DFT results

[a mean-field microkinetic model on rev-vdW-DF2 (worse than guessing on published processes)] Ru(C6H6)(chd)/O3 thermal ALD process for Ru on Ru(10-15), doses: 10 Pa for 2 s then 100 Pa for 10 s, with 5 s purges, chd: 1,3-cyclohexadiene (remark: this model missed its lab check; every site acts as a step edge in the model; the precursor already loosens a ligand as it lands; the model has no sink for the precursor's carbon, so any that stays limits growth; saturation is unsure, as dense layers rebuild the surface; unlimited, CVD-like growth from an endless supply of gas, with solid C favoured): net areal density of Ru atoms added per cycle at 400 °C = 310 atoms/nm²
[a mean-field microkinetic model on optB88-vdW//rev-vdW-DF2 (worse than guessing on published processes)] thermal ALD of RuSi on Ru/Si-terminated CsCl-type RuSi(110) from Ru(Me-amd)2(CO)2, then SiCl4, then H2, doses: 10 Pa for 2 s then 100 Pa for 10 s then 100 Pa for 10 s, with 5 s purges, Me-amd: N,N'-dimethylacetamidinate (remark: this model missed its lab check; growth from the precursor alone may be false; the model has no sink for the precursor's carbon, so any that stays limits growth; saturation is unsure, as dense layers rebuild the surface; no growth of RuSi, with solid Si3N4 favoured; that may be false, as this functional puts deposition too far uphill; the cycles swing, perhaps falsely, and their mean is taken): net areal density of Ru atoms added per cycle at 200 °C = 0.12 atoms/nm², net areal density of Si atoms added per cycle at 200 °C = 0.18 atoms/nm²